First-principles data

When an O atom (bonded to 1 In, 1 Ga and 1 Zn; to 1 In, 1 Ga and 2 Zn without the defect; 2.36 Å from the defect) at an O vacancy holding two H (charge 0; as two H on metals; the missing O was bonded to 1 In, 1 Ga and 2 Zn; nearest metals Ga at 1.9 Å, Zn at 2.2 Å, In at 2.4 Å, Zn at 2.5 Å and Ga at 3.5 Å) in InGaZnO4 quenched into the amorphous state at 3 K ps⁻¹ is calculated with r2SCAN meta-GGA (remark: such values missed their lab check; a learned potential made the glass), the oxygen-17 quadrupolar coupling C_Q is -2.68 MHz and the electric field gradient asymmetry parameter is 0.64.